First-principles data

Compound; Space group; Functional; E_form [eV/atom]
Rb-Pt compound Rb₄Pt; No. 63; r²SCAN+rVV10; 0.00
CsAuSi₂Cl₆; No. 205; r²SCAN; -1.33